First-principles data

Within optPBE-vdW, Hf3NbO8 (Cmmm, #65) is found to have a density of states within about 0.4 eV of the Fermi level of 0.409 states/eV per atom.